Calculated properties

Q: What does PBE+SOC give for Cd (space group Fm-3m)?
A: The bulk modulus is 49 GPa.
When Cd (P63/mmc) is measured, the bulk modulus is 46.7 GPa (300 K).

Q: What does PET-OMAD-S (machine-learned potential) give for fcc Ag?
A: The bulk modulus is 112 GPa.
When it is measured, the bulk modulus is 101 GPa (fcc, 298 K).

Q: What does DFT (PBEsol) give for CsSnI₂Br (space group Imma) (Imma-ordered)?
A: The bulk modulus is 19 GPa.

Q: What does PET-OMat-S (machine-learned potential) give for PtCuGa₂ (space group P4/mmm)?
A: The bulk modulus is 122 GPa.